Computed values

gaseous Mg(CF3)Cl | PBE0-D3(BJ) | Mg-C distance (centre to ligand): 2.133 Å | Mg-Cl distance (centre to ligand): 2.172 Å | intrinsic atomic orbital charge on the central Mg: 1.50 e | Bader charge on the central Mg: 1.65 e